Simulation summary

## Ni2CuAl in I4/mmm
r2SCAN results
N_3d(E_F) of Ni in states/(eV·Ni atom): 0.30
N_3d(E_F) of Cu in states/(eV·Cu atom): 0.11
N_3p(E_F) of Al in states/(eV·Al atom): 0.23

## Cr4ZnGaN2 in P-6m2
r2SCAN results
maximum sphere-projected spin moment: 2.39 Bohr magnetons
energy by which the best altermagnetic configuration is favored over the best non-altermagnetic one: -156 meV per magnetic atom

## ScPd5Te in P4/mmm
r2SCAN results
Sc-site V_zz: 0.25 ×10²¹ V/m²
scandium electric field gradient (EFG) asymmetry parameter: 0.00
Sc quadrupolar coupling magnitude: 1.31 MHz
frequency of the uppermost Sc NQR line: 0.282 MHz
Te-site V_zz: 10.4 ×10²¹ V/m²
tellurium electric field gradient (EFG) asymmetry parameter: 0.00

## CsRbCa2Sb2 in P4mm
r2SCAN+rVV10 results
effective mass of holes in the a–b plane: 3.0 mₑ
hole eff. mass (c direction): 6.2 mₑ

## K4LaNp3Te8 in R-3m
r2SCAN+rVV10 results
Np-projected spin moment magnitude from a calculation with spin-orbit coupling: 3.73 Bohr magnetons
total spin magnetization with SOC: 11.65 μB per formula unit

## YIn3Se6 in P21/m
r2SCAN+rVV10 results
G: 25.4 GPa
tensile modulus: 67.0 GPa
ν: 0.32
calculated density: 6.11 g cm⁻³
inverse volume compressibility: 61.2 GPa
universal anisotropy index A^U: 0.37

## MnFePd6 in P4/mmm
r2SCAN results
bulk modulus: 175 GPa

## La2Pd6Ge3 in P-62m
r2SCAN results
ε_1 at 633 nm: 0.67
imaginary part of the dielectric function at 633 nm: 20

## GdRu2SiC in Cmcm
r2SCAN results
density of electronic states at ε_F: 0.44 per eV per atom

## PdGa5 in P21/m
r2SCAN results
Pd 4d orbital occupancy per atom: 9.2
occupied Pd 4d band centre relative to E_F: -4.22 eV
Ga 4s orbital occupancy per atom: 1.1
occupied Ga 4s band centre relative to E_F: -6.22 eV
Ga 4p orbital occupancy per atom: 1.9
occupied Ga 4p band centre relative to E_F: -4.07 eV

## K2YIO6 in Fm-3m
r2SCAN with spin–orbit coupling results
spin-orbit split-off energy: 0.019 eV
VB spin splitting: 0.00 meV
linear spin-splitting coefficient for holes: 0.00 eV Å
conduction-band spin splitting: 0.00 meV
spin-splitting parameter α of the conduction band: 0.00 eV Å

## PdCu3Zn4 in I4/mmm
r2SCAN results
remark: metallic, and in good metals electrons carry most of the heat
ratio of bulk modulus to shear modulus: 3.25
longitudinal wave velocity: 4.68 km/s
transverse acoustic velocity: 2.18 km/s
mean acoustic wave velocity: 2.46 km/s
characteristic Debye temperature Θ: 312 K
κ_min: 0.92 W m⁻¹ K⁻¹

## C20H16ClNO in P-1
r2SCAN+rVV10 results
heat of formation: -0.1 eV atom⁻¹

## YPt2Ge2 in P4/nmm
r2SCAN results
(ρλ)_max (worst transport axis): 25.6 ×10⁻¹⁶ Ω m²

## CuMnPu2O8 in Cmmm
r2SCAN results
magnetic moment at the Cu site: -0.68 Bohr magnetons
magnetic moment at the Mn site: 3.05 Bohr magnetons
magnetic moment at the Pu site: 2.56 Bohr magnetons

## Gd2TiO5 in Pnma
r2SCAN results
O 2p orbital occupancy per atom: 4.9
occupied O 2p band centre relative to the VBM: -2.02 eV